1. SiF3-N(SiH3)2 + H3PO4 reaction in water (Si–N bond breaking, silicon nitride cluster model), 2 additional explicit water molecules, 1 M etchant, associative pathway, not the lowest path found: ωB97M-V/SMD//B3LYP-D4 (remark: this method missed its lab check; ωB97M-V's Si-N barriers are far below those from measured etch rates) Gibbs free energy of activation ΔG‡ at 25 °C for the greatest climb from the reactants or any previously reached minimum 42.2 kJ/mol